First-principles data

scalar-relativistic CCSD(T) predicts that a single gas-phase pair of neutral Lu and Re atoms (lowest electronic state found, head-on collision, by centre-of-mass energy) (remark: not checked against measurements; lacks spin-orbit coupling, which matters here) has a closest-approach distance at 10 eV of 1.630 Å, a closest-approach distance at 30 eV of 1.426 Å and a closest-approach distance at 100 eV of 1.188 Å.